We ran DFT (r2SCAN) on a dilute Ag solute in D019 WCo3 (space group P63/mmc) and found that its W-site substitutional solution enthalpy of Ag is 2.51 eV, its enthalpy of solution of Ag substituting for W at the solubility limit is 2.51 eV and its misfit volume of substitutional silver on the tungsten sublattice is 4.7 Å^3.